Li4Ba3As4 (space group Immm) was studied in r²SCAN+rVV10, where its density equals 4.66 g/cm³, its energy above competing phases equals -7 meV/atom and its cohesive energy equals 3.44 eV/atom.

Within r²SCAN+rVV10, In4(P2S6)3 (space group P21/c) is found to have a density of 3.23 g/cm³, an energy above competing phases of -48 meV/atom and a cohesive energy of 3.61 eV/atom. Experiment gives it a density of 3.24 g/cm³ (low-temperature monoclinic, single crystal).